## GaN, gallium–nitrogen divacancy (VGa–VN), charge +3, spin 3/2, about Cs symmetry, nucleus: Ga with 4 N at 1.94 to 1.95 Å, 3.51 Å from the atom with the most spin, mean of 2 alike
HSE06 hybrid DFT results
remark: a state with opposed spins is lower; the ground state is unsure; the isotropic part lacks core polarization
smallest-magnitude principal value of the ⁶⁹Ga hyperfine tensor: -2.65 MHz
intermediate-magnitude principal value of the ⁶⁹Ga hyperfine tensor: -3.17 MHz
largest-magnitude principal value of the ⁶⁹Ga hyperfine tensor: -3.32 MHz

## InGaZnO$_4$ (P2/m), substitutional Fe on the Ga site (FeGa), Ga and Zn ordered in rows, charge +1, spin 2, about Cs symmetry, nucleus: Ga with 4 O at 1.87 to 1.91 Å, 3.1 Å from the atom with the most spin
HSE06 hybrid DFT results
remark: the isotropic part lacks core polarization
smallest-magnitude principal value of the ⁶⁹Ga hyperfine tensor: 6.80 MHz
intermediate-magnitude principal value of the ⁶⁹Ga hyperfine tensor: 6.93 MHz
largest-magnitude principal value of the ⁶⁹Ga hyperfine tensor: 9.72 MHz